crystal, system, functional, remark, net spin on the atom (in its Voronoi cell) [electrons]
diamond cubic Si, "substitutional Al atom complexed with a substitutional B atom (AlSi–BSi), charge -1, spin 1/2, about C3v symmetry, nucleus: Si with 4 Si at 2.36 to 2.37 Å, 5.75 Å from the atom with the most spin, mean of 3 alike", PBEsol on HSE06 geometries, probably depends on the cell's size, 0.009